{"formula": "trigonal Ga4Al2P3Sb3", "sg": "P3m1", "case": "neutral vacancy on the Al sublattice (V_{Al}) (next to 3 P and 1 Sb), 36-atom cell, from the pure elements", "xc": "AM05", "remark": "doubtful: it includes the strain energy of another functional's geometry", "formation enthalpy [eV]": 2.63}
{"formula": "HgGaAlS3Se", "sg": "P1", "case": "neutral H interstitial, 35-atom cell, from the pure elements", "xc": "WC", "remark": "doubtful: it includes the strain energy of another functional's geometry", "formation enthalpy [eV]": 1.20}
{"formula": "tetragonal Sr2Rh4AgSn3", "sg": "P-4m2", "case": "neutral Sn antisite on the Rh site (Sn_{Rh}) (site 1 of 3), 30-atom cell, from the pure elements", "xc": "HSE06 hybrid DFT", "remark": "doubtful: it includes the strain energy of another functional's geometry", "formation enthalpy [eV]": 2.11}
{"formula": "Ga2AlP3", "sg": "Cm", "case": "neutral P vacancy (site 3 of 6), 36-atom cell, from the pure elements", "xc": "r2SCAN+D3(BJ)", "remark": "doubtful: it includes the strain energy of another functional's geometry", "formation enthalpy [eV]": 4.18}
{"formula": "Ca6VO8", "sg": "I4/mmm", "case": "neutral O vacancy (5-fold site), 30-atom cell, from the pure elements", "xc": "DFT (PBEsol)", "formation enthalpy [eV]": 5.75}
{"formula": "monoclinic Zr8C3N5", "sg": "Cm", "case": "neutral vacancy on the N sublattice (V_{N}) (site 4 of 5), 48-atom cell, from the pure elements", "xc": "r2SCAN+rVV10", "formation enthalpy [eV]": 3.48}
{"formula": "Li2FeBr4", "sg": "Cmmm", "case": "neutral Li vacancy, 28-atom cell, from the pure elements", "xc": "SevenNet-l3i5 (machine-learned potential)", "formation enthalpy [eV]": 2.28}
{"formula": "tetragonal CoAgCu3", "sg": "I4mm", "case": "neutral vacancy on the Cu sublattice (V_{Cu}) (next to 4 Ag, 4 Co and 4 Cu), 25-atom cell, from the pure elements", "xc": "r2SCAN meta-GGA", "remark": "doubtful: the cells may be in different spin or electronic states, so their differences needn't come from the stated change", "formation enthalpy [eV]": 0.80}
{"formula": "YSc2RhAl3Si2", "sg": "Amm2", "case": "neutral Rh vacancy, 36-atom cell, from the pure elements", "xc": "HSE06 hybrid DFT", "remark": "doubtful: it includes the strain energy of another functional's geometry", "formation enthalpy [eV]": 4.30}
{"formula": "monoclinic Cd3ZnSe2Te2", "sg": "Pm", "case": "neutral vacancy on the Cd sublattice (V_{Cd}) (site 3 of 3), 32-atom cell, from the pure elements", "xc": "r2SCAN meta-GGA", "formation enthalpy [eV]": 2.94}
{"formula": "VNbMo2O10", "sg": "P4mm", "case": "neutral Mo vacancy, 28-atom cell, from the pure elements", "xc": "HSE06 hybrid DFT", "remark": "doubtful: it includes the strain energy of another functional's geometry", "formation enthalpy [eV]": 9.68}
{"formula": "monoclinic CaMg8Al4", "sg": "C2/m", "case": "neutral vacancy on the Mg sublattice (V_{Mg}) (14-fold site), 26-atom cell, from the pure elements", "xc": "r2SCAN meta-GGA", "formation enthalpy [eV]": 1.01}
{"formula": "Ga2AlSb3", "sg": "Pmm2", "case": "neutral Ga-on-Sb antisite (site 1 of 4), 24-atom cell, from the pure elements", "xc": "r2SCAN meta-GGA", "formation enthalpy [eV]": 1.68}
{"formula": "rhombohedral BaPd2Bi3", "sg": "R-3m", "case": "neutral N interstitial (N_{i}), 24-atom cell, from the pure elements", "xc": "HSE06 hybrid DFT", "remark": "doubtful: it includes the strain energy of another functional's geometry", "formation enthalpy [eV]": 3.94}
{"formula": "wattersite CrHg5O6", "case": "neutral vacancy on the Hg sublattice (V_{Hg}) (site 2 of 3), 24-atom cell, from the pure elements", "xc": "HSE06 hybrid DFT", "formation enthalpy [eV]": 1.37}
{"formula": "trigonal Hf6Si2P", "sg": "P31m", "case": "neutral Si antisite on the P site (Si_{P}), 54-atom cell, from the pure elements", "xc": "BEEF-vdW", "remark": "doubtful: it includes the strain energy of another functional's geometry", "formation enthalpy [eV]": 0.99}